DFT results

LaInTe2 (R-3m) by DFT-HSE06 => computed E_gap 0.58 eV
Tc₂AgLaO₆ (Pmma) by DFT-r2SCAN => site magnetic moment (max.) 1.42 Bohr magnetons, magnetic polarization J 0.00 T, energy of the lowest non-ferromagnetic order relative to the ferromagnetic state -308.5 meV per magnetic atom